DFT results

crystal	space group	case	theory	remark	theoretical energy band gap [eV]
MgSc3In2	P4/mmm	(110) surface, 10.0 Å film	HSE06 hybrid DFT	-	0.0
BeHg4Te5	-	(010) surface slab, ca. 9 Å thick, in the ordered crystal's own setting	GGA-PBEsol	-	0.8
SrGeF (11-20)	R-3m, rhombohedral	4.1 Å thin film	HSE06 hybrid DFT	-	1.2
GdInO3	Pnma	(001) surface, 8.3 Å film	HSE06 hybrid DFT	-	3.3
VNi3	Pmmn, orthorhombic	-	HSE12s	-	0.0
Sr2RuH6 (111)	Fm-3m, cubic	13.0 Å thin film	HISS+SOC	-	3.8
Y6Rh5Cu	Cmmm, orthorhombic	-	HSE06 hybrid DFT	-	0.0
Sr2NiCu3Si2 (11-20)	P3m1, trigonal	8.1 Å thin film	HSE06 hybrid DFT	-	0.0
Cd2HgTe3	Cmc21	-	HSE06 hybrid DFT	-	1.0
V5Mo4Rh (101)	P4/mmm, tetragonal	8.9 Å thin film	HSE06 hybrid DFT	-	0.0
BaMnN3	-	(100) surface slab, ca. 8 Å thick, in the ordered crystal's own setting	HSE06 hybrid DFT	-	0.0
KSnBr3 (100)	Cmcm, orthorhombic	6.4 Å thin film	HISS	-	2.1
Sc3PdSn2	P4/mmm	-	r2SCAN meta-GGA	-	0.0
Cr2AgS4	C2/m	(001) surface, 5.3 Å film	HSE06 hybrid DFT	-	0.0
MgPtIn (110)	F-43m, cubic	13.4 Å thin film	HSE06 hybrid DFT	-	0.0
Ca2PoTe	P4/mmm, tetragonal	-	r2SCAN meta-GGA	-	1.9
Cu2ZrS3	C2/m	(001) surface, 12.8 Å film	HSE06 hybrid DFT	-	1.5
Ba4ZnHgAsP3	P1, triclinic	-	HSE06 hybrid DFT	-	1.0
Ta2NbW3	Cmmm, orthorhombic	-	HSE12	-	0.0
TaGaOCl4	C2, monoclinic	atomically thin sheet, 3 layers thick	HSE06 hybrid DFT	-	2.6
Ni2InTe	Pbcm	-	GGA-PBEsol	-	0.0
SnSi8C (11-20)	R3m, rhombohedral	5.6 Å thin film	HISS	doubtful	0.4
MoCo3Al2	P4/mmm, tetragonal	-	v2-sregTM	-	0.0
Ga4AlP5 (11-20)	R3m, rhombohedral	5.8 Å thin film	HSEsol	-	1.1